First-principles data

GaSi₅V₃ (space group P3₁21, #152), (21-30) facet / DFT-r2SCAN / surface energy: 2.23 J/m2
CoGaLa (space group Pnma, #62) / DFT-r2SCAN / largest atomic moment: 1.45 μB / magnetisation: 0.00 T / size of the spin polarisation at Fermi level: 0.00 % / lead of parallel spins over the best other order: -53 meV per magnetic atom
CrNaO₁₂V₄ (space group C2/c, #15) / r2SCAN+U / overpotential of oxygen evolution: 0.59 V / free energy of the step from OH to O: 1.17 eV / free energy of adsorbed OH: 1.17 eV
As₂KRh₂ (space group I4/mmm, #139) / DFT-r2SCAN / bulk modulus: 53 GPa
C₈InNb₁₆PbSi₆ (space group P-6m2, #187), (0001) facet / DFT-r2SCAN / surface energy: 1.21 J/m2
Na2Ba3O4 (space group P-3m1) / r2SCAN+rVV10 / formation energy: -2.29 eV/atom
La₈MoO₃₂PdTa₆ (space group P1, #1) / r2SCANh / theoretical band gap: 2.55 eV
O₆Si₂Ti (space group C2, #5), interstitial H atom (Hᵢ) / the study of a defect in HSE06 (with r2SCAN's lattice and size correction) / interstitial hydrogen's donor level below the conduction-band bottom, by HSE06: 2.16 eV / defect's acceptor level by HSE06, above the valence-band top: 5.48 eV / defect's deepest level by HSE06, from the nearer band edge: 2.16 eV / formation energy of interstitial H⁺ at the valence-band top, from H2 gas, by HSE06: -2.32 eV
Pd₆SnTh (space group Fm-3m, #225) / DFT-r2SCAN / magnetic moment: 0.00 μB/atom
Re2B3 (space group P63/mmc), dilute Cu solute / DFT-r2SCAN / heat of solution of Cu: 3.14 eV / heat of solution of Cu at saturation: 3.14 eV / change of volume by one atom of Cu: -0.9 Å³ / excess of the heat at saturation over that from the element: 0.00 eV
Co₃Ge₄Ni (space group R3, #146) / DFT-r2SCAN / density: 8.99 g/cm³ / cohesive energy: 4.33 eV/atom / states at Fermi level: 0.444 per eV per atom
La4Cu2O4(SO4)Se2 (space group Ccce) / the study of doping limits (r2SCAN, against HSE06's band edges) / n-type doping limit below the conduction-band bottom: 2.22 eV